According to DFT-PBEsol, LaGaTe₂H₂ [#25] has a mass density of 6.309 g/cm3, a mean nearest-neighbour distance of 2.362 Å, an a-axis lattice constant of 3.550 Å, a length of lattice vector b of 4.421 Å and an average distance from the La site to its 2 nearest neighbors of 2.149 Å. At the DFT-PBE level, Pb₃SnTi₂O₉ [#123] shows a mass density of 8.342 g/cm3, a mean nearest-neighbour distance of 2.148 Å, an a-axis lattice constant of 4.029 Å, a lattice constant c of 12.02 Å and an average distance from the Sn site to its 6 nearest neighbors of 2.045 Å.